DFT results

Within RPBE on r2SCAN geometries, Pd impurity in RuSi (space group #221) (chemical-potential range limited by precipitation of the pure elements or by vacancies forming spontaneously, without other compounds as competing phases) (remark: the same calculation in r2SCAN missed its lab check; may not be converged with the cell's size; this route is in doubt) is found to have an equilibrium activation energy of diffusion by Ru vacancies, from its most stable site (Ru-rich) of 4.33 eV, an equilibrium activation energy of diffusion by Si vacancies, from its most stable site (Ru-rich) of 3.39 eV, an equilibrium activation energy of diffusion by Ru vacancies, from its most stable site (Si-rich) of 3.86 eV and an equilibrium activation energy of diffusion by Si vacancies, from its most stable site (Si-rich) of 4.80 eV. Within PBEsol on r2SCAN geometries, dissolved Nb in RuTi (space group Pm-3m) (rich limits set by the pure elements or spontaneous vacancies, ignoring other compounds) (remark: the same calculation in r2SCAN missed its lab check; this route is in doubt) is found to have an equilibrium activation energy of diffusion by Ru vacancies, from its most stable site (Ru-rich) of 8.92 eV and an equilibrium activation energy of diffusion by Ru vacancies, from its most stable site (Ti-rich) of 5.37 eV.